First-principles data

Within rev-vdW-DF2, the band of the bend of OH bonded to Si (mixed with the Si-O stretch of OH bonded to Si; motion of the slab's own bonds; 2 modes per cell) at the reacting site before the step O-H* + HfBr4 → O-HfBr3* + HBr on α-cristobalite SiO2(101) with 4.9 single silanols per nm² (1.6 nm² cell) (remark: such values missed their lab check in r2SCAN+rVV10) is found to have a mean harmonic wavenumber weighted by IR intensity of 977 1/cm.